Computed values

C_O + H near the a-Al<sub>2</sub>O<sub>3</sub>/bixbyite-In<sub>2</sub>O<sub>3</sub>(001) interface, in bixbyite In<sub>2</sub>O<sub>3</sub>, 6.2 Å from interface 1 by HISS (remark: one site in one model; the passivant doesn't stay bonded at the defect; includes a wider rearrangement of the stack; an unsure charge correction; its depth differs with its charge; the same calculation in HSE06 missed its lab check) → +7/+5 transition level above the VBM of bixbyite In<sub>2</sub>O<sub>3</sub> 2.51 eV, +5/+3 transition level above the VBM of bixbyite In<sub>2</sub>O<sub>3</sub> 2.57 eV